DFT results

At the r²SCAN+rVV10 level, Ag₂As₄Ba₃ (space group C2/m) shows a plasma frequency of 1.38 eV, a rms Fermi velocity of 4.58 ×10⁵ m/s, a resistivity times mean free path of 138 ×10⁻¹⁶ Ω m², a lowest plasma frequency of 0.46 eV, a highest plasma frequency of 2.09 eV and a resistivity times mean free path along best axis of 71.0 ×10⁻¹⁶ Ω m².

According to DFT (r2SCAN), In₂Pd₃Ti (space group P4/mmm) has a plasma frequency of 4.34 eV, a rms Fermi velocity of 6.38 ×10⁵ m/s, a resistivity times mean free path of 17.3 ×10⁻¹⁶ Ω m², a lowest plasma frequency of 2.35 eV, a highest plasma frequency of 5.04 eV and a resistivity times mean free path along best axis of 12.8 ×10⁻¹⁶ Ω m².

At the DFT (r2SCAN) level, DyInNi (space group P-62m) shows a plasma frequency of 3.67 eV, a rms Fermi velocity of 3.22 ×10⁵ m/s, a resistivity times mean free path of 14.4 ×10⁻¹⁶ Ω m², a lowest plasma frequency of 3.01 eV, a highest plasma frequency of 4.73 eV and a resistivity times mean free path along best axis of 8.96 ×10⁻¹⁶ Ω m².

According to DFT (r2SCAN), Nb₅O₈Ra (space group P4/m) has a plasma frequency of 2.27 eV, a rms Fermi velocity of 4.35 ×10⁵ m/s, a resistivity times mean free path of 42.9 ×10⁻¹⁶ Ω m², a lowest plasma frequency of 2.03 eV, a highest plasma frequency of 2.69 eV and a resistivity times mean free path along best axis of 36.3 ×10⁻¹⁶ Ω m².